crystal  space group  system  method  result
Y2ZnGa3  P3m1  -  r2SCAN meta-GGA  cell volume per atom 20 A^3/atom
Cd5HgSSe5  R3, No. 146  Se-site Sb (site 2 of 3), 1 in 20  DFT-LDA  net μ_spin per cell 0.941 μ_B; highest spin moment of any atom 0.176 μ_B